Calculated properties

r2SCAN+rVV10 predicts that a free-standing (-101) film of 8 cation layers cut from monoclinic (P21/c) Hf0.5Zr0.5O2 (Hf and Zr in alternate planes, with 3 × (O replaced by 2 F) on each face per 35 Å² cell) (remark: not checked against measurements) has an eff. coordination no., cation layer 1 from the surface, avg. of both faces of 5.7, an eff. coordination no., cation layer 2 from the surface, avg. of both faces of 7.2, an eff. coordination no., cation layer 3 from the surface, avg. of both faces of 6.7 and an eff. coordination no., cation layer 4 from the surface, avg. of both faces of 6.8.

r2SCAN+rVV10 predicts that a free-standing (111) film of 5 cation layers cut from polar orthorhombic (Pca21) ZrO2 (polar axis c, at +1.5% biaxial strain, with 1 × (OH⁻ added on the positive face and H⁺ added on the negative face) per 47 Å² cell) (remark: not checked against measurements) has a layer-resolved ECoN, cation layer 1 from the positive (P+) polar surface of 5.7, a layer-resolved ECoN, cation layer 2 from the positive (P+) polar surface of 6.6, a layer-resolved ECoN, cation layer 3 from the positive (P+) polar surface of 6.7, a layer-resolved ECoN, cation layer 4 from the positive (P+) polar surface of 6.7 and a layer-resolved ECoN, cation layer 5 from the positive (P+) polar surface of 5.7.

r2SCAN+rVV10 predicts that the 5-cation-layer unsupported (110) slab of polar Pmn2_1 HfO2 (indexed on a 3.4 × 5.1 × 3.8 Å cell, with 2 × (O replaced by NH) on each face per 47 Å² cell) (remark: not checked against measurements) has an eff. coordination no., cation layer 1 from the surface, avg. of both faces of 5.6, an eff. coordination no., cation layer 2 from the surface, avg. of both faces of 6.8 and an eff. coordination no., cation layer 3 from the surface, avg. of both faces of 6.7.